{"formula": "Bi3InSb2Te9", "sg": "Cm, No. 8", "xc": "HSE06+D3(BJ)", "remark": "doubtful: it includes the strain energy of another functional's geometry", "enthalpy of formation [eV/atom]": -0.2}
{"formula": "BaSrTl4S4", "sg": "P2/m", "xc": "rev-vdW-DF2", "enthalpy of formation [eV/atom]": -1.2}
{"formula": "K2SiAsP", "sg": "Ima2", "xc": "r²SCAN", "enthalpy of formation [eV/atom]": -0.6}
{"formula": "Fe3Ru5Co2Ni4", "sg": "Amm2, No. 38", "xc": "GGA-PBEsol", "remark": "doubtful", "enthalpy of formation [eV/atom]": 0.1}
{"formula": "TiVS4", "sg": "I41md, No. 109", "xc": "LDA", "remark": "doubtful: it includes the strain energy of another functional's geometry", "enthalpy of formation [eV/atom]": -1.1}
{"formula": "Co2NiSi3", "sg": "P-3m1, No. 164", "xc": "r²SCAN", "enthalpy of formation [eV/atom]": -0.3}
{"formula": "Ti3HfCN3", "sg": "Amm2, No. 38", "xc": "GGA-PBEsol", "enthalpy of formation [eV/atom]": -1.7}
{"formula": "CuNiO2", "sg": "I4122", "xc": "r²SCAN", "enthalpy of formation [eV/atom]": -0.9}
{"formula": "Ni2AlP", "sg": "P21/c, No. 14", "xc": "r²SCAN", "enthalpy of formation [eV/atom]": -0.6}
{"formula": "SrNbO3", "sg": "R-3c", "xc": "r²SCAN", "enthalpy of formation [eV/atom]": -3.1}
{"formula": "Sc8Se6Te5S", "sg": "Pm, No. 6", "xc": "r²SCAN+D3(BJ)", "enthalpy of formation [eV/atom]": -1.7}
{"formula": "MoMn2Al", "sg": "P4/mmm, No. 123", "xc": "PET-OMat-S (machine-learned potential)", "enthalpy of formation [eV/atom]": -0.2}
{"formula": "Nb4GaC3", "sg": "P63/mmc, No. 194", "xc": "HSE06", "enthalpy of formation [eV/atom]": -0.7}
{"formula": "Tl2PbI4", "sg": "C2/m, No. 12", "xc": "SCAN+rVV10", "remark": "doubtful: it includes the strain energy of another functional's geometry", "enthalpy of formation [eV/atom]": -0.8}
{"formula": "La2Pt6Zn", "sg": "P-3m1", "xc": "vdW-DF-cx", "remark": "doubtful: it includes the strain energy of another functional's geometry", "enthalpy of formation [eV/atom]": -0.9}
{"formula": "Zr2VSe6", "sg": "R-3, No. 148", "case": "two-dimensional (2D) nanosheet, 1-layer", "xc": "HSE06+D3(BJ)", "remark": "doubtful: it includes the strain energy of another functional's geometry", "enthalpy of formation [eV/atom]": -1.1}
{"formula": "PbGe3STe3", "sg": "Cm, No. 8", "xc": "LDA", "enthalpy of formation [eV/atom]": -0.2}
{"formula": "Hf3CP", "sg": "Cmcm, No. 63", "xc": "HSE06", "remark": "doubtful: it includes the strain energy of another functional's geometry", "enthalpy of formation [eV/atom]": -1.1}
{"formula": "SrCa2Pd2", "sg": "P4/mbm, No. 127", "xc": "r²SCAN", "enthalpy of formation [eV/atom]": -0.5}
{"formula": "LaY5P6", "sg": "C2/m, No. 12", "xc": "WC", "remark": "doubtful: it includes the strain energy of another functional's geometry", "enthalpy of formation [eV/atom]": -1.7}
{"formula": "PtSeTe", "sg": "P21/m, No. 11", "xc": "HSE06", "remark": "doubtful: it includes the strain energy of another functional's geometry", "enthalpy of formation [eV/atom]": -0.5}
{"formula": "LaRhNiSnAs", "sg": "P4/nmm", "xc": "GGA-PBEsol", "enthalpy of formation [eV/atom]": -0.8}
{"formula": "ScZr5N6", "sg": "C2/m", "xc": "LDA", "remark": "doubtful: it includes the strain energy of another functional's geometry", "enthalpy of formation [eV/atom]": -2.3}
{"formula": "La2Au6Al", "sg": "P-3m1", "xc": "SevenNet-l3i5 (machine-learned potential)", "enthalpy of formation [eV/atom]": -0.7}
{"formula": "La4Pd3PtSi4", "sg": "C2, No. 5", "xc": "MACE-MPA-0 (machine-learned potential)", "enthalpy of formation [eV/atom]": -1.0}
{"formula": "HgZn2O3", "sg": "Fdd2, No. 43", "xc": "SevenNet-0 (machine-learned potential)", "enthalpy of formation [eV/atom]": -1.0}
{"formula": "La3Pd6Zn2Al", "sg": "P-3m1, No. 164", "xc": "WC", "remark": "doubtful: it includes the strain energy of another functional's geometry", "enthalpy of formation [eV/atom]": -0.6}
{"formula": "Pt2SSe2Te", "sg": "P21, No. 4", "xc": "HSE06", "remark": "doubtful: it includes the strain energy of another functional's geometry", "enthalpy of formation [eV/atom]": -0.4}
{"formula": "BiFeO3", "sg": "R-3c, No. 167", "xc": "WC", "remark": "doubtful: it includes the strain energy of another functional's geometry", "enthalpy of formation [eV/atom]": -1.2}
{"formula": "Zr4TiO5", "sg": "C2/m, No. 12", "xc": "vdW-DF", "remark": "doubtful: it includes the strain energy of another functional's geometry", "enthalpy of formation [eV/atom]": -2.6}
{"formula": "Ca3Hg2As3P", "sg": "Cm, No. 8", "xc": "HSE06", "enthalpy of formation [eV/atom]": -0.8}
{"formula": "hexagonal Ga2S3", "xc": "LDA", "remark": "doubtful: it includes the strain energy of another functional's geometry", "enthalpy of formation [eV/atom]": -0.7, "measured": "Ga2S3 (Cc): formation enthalpy -122.8 kcal/mol (298 K)"}